Calculated properties

compound & system & method & remark & result \\
\hline
the reaction CHNH2* → CNH2* + H* on Cu(111) & - & RPBE//rev-vdW-DF2 & - & forward activation barrier from the adsorbed reactant 0.90 eV \\
reaction Ir(acac)3* → Ir(acac)2* + acac* on Ir(111) precovered with 3.7 NH per nm² & 1.61 nm² cell, acac: acetylacetonate & rev-vdW-DF2 & this method missed its lab check on clean surfaces' barriers; the search may have missed a lower arrangement of the layer & forward activation barrier from the adsorbed reactant 1.55 eV; energy of the activated complex relative to the reactant in the gas phase 0.38 eV \\
surface reaction CH$_{3}$CH(CH$_{3}$)CH(CH$_{3}$)CH$_{3}$_ads → CH$_{3}$CH(CH$_{3}$)C(CH$_{3}$)CH$_{3}$_ads + H_ads on single-crystal Ru(10$\bar{1}$5) & - & r2SCAN+rVV10//rev-vdW-DF2 & the same calculation in rev-vdW-DF2 missed its lab check & forward activation barrier from the adsorbed reactant 0.40 eV; energy of the activated complex relative to the reactant in the gas phase -0.81 eV \\
the reaction Al(CH3)(Cp)* → Al(CH3)* + (Cp)* on Al/Sc-terminated Al3Sc(111) & - & rev-vdW-DF2 & this method missed its lab check & forward activation barrier from the adsorbed reactant 0.16 eV \\
reaction Ni(CH3N(CH2)CH2CH(CH3)O)(dmap)* → Ni(dmap)* + CH3N(CH2)CH2CH(CH3)O* on Ni-terminated δ-Ni2Si(100) (axes b < a < c) & dmap: 1-dimethylamino-2-propoxide & RPBE//rev-vdW-DF2 & the saddle has no imaginary mode on a rigid slab & forward activation barrier from the adsorbed reactant 0.45 eV \\
reaction Hf(N(CH3)2)2(NH3)* → Hf(N(CH3)2)2(NH2)* + H* on Hf/N-terminated HfN(100) & - & optB88-vdW//rev-vdW-DF2 & the same calculation in rev-vdW-DF2 missed its lab check; the program warned about an electronic state; the barrier may be too low, as DFT didn't follow the whole path & forward activation barrier from the adsorbed reactant 0.49 eV \\
surface reaction CH$_{2}$CO_ads → CHCO_ads + H_ads on single-crystal Mo(110) & - & RPBE//rev-vdW-DF2 & - & forward activation barrier from the adsorbed reactant 0.52 eV; energy of the activated complex relative to the reactant in the gas phase -1.33 eV \\
splitting of cyclo[C(CH$_{2}$)CHCHCHCH] into cyclo[C(CH)CHCHCHCH] and atomic hydrogen on silicon-terminated PtSi(011) (all species adsorbed, axes b < a < c) & - & r2SCAN+rVV10//rev-vdW-DF2 & the same calculation in rev-vdW-DF2 missed its lab check & forward activation barrier from the adsorbed reactant 2.15 eV; energy of the activated complex relative to the reactant in the gas phase -1.14 eV \\
reaction Ti(CH3)* → Ti* + CH3* on Al-terminated γ-TiAl(110) & - & optB88-vdW//rev-vdW-DF2 & the same calculation in rev-vdW-DF2 missed its lab check & forward activation barrier from the adsorbed reactant 0.95 eV \\
the reaction cyclo[CH2CH2CH2CHCH]* → cyclo[CH2CH2CHCHCH]* + H* on Ru/Si-terminated CsCl-type RuSi(110) & - & RPBE//rev-vdW-DF2 & the reactant is unbound in this method, so this means little & forward activation barrier from the adsorbed reactant 1.10 eV \\
the reaction Mo((CH3)3CN)(NH3)* → Mo((CH3)3CN)(NH2)* + H* on Mo/N-terminated β-Mo2N(001) & - & r2SCAN+rVV10//rev-vdW-DF2 & the same calculation in rev-vdW-DF2 missed its lab check; the program warned about an electronic state & forward activation barrier from the adsorbed reactant 0.32 eV \\
the reaction CH2CHCHN(CH2)CH2* → CH2NCH2* + CH2CHCH* on Si-terminated NiSi2(111) & - & rev-vdW-DF2 & this method missed its lab check & forward activation barrier from the adsorbed reactant 1.41 eV \\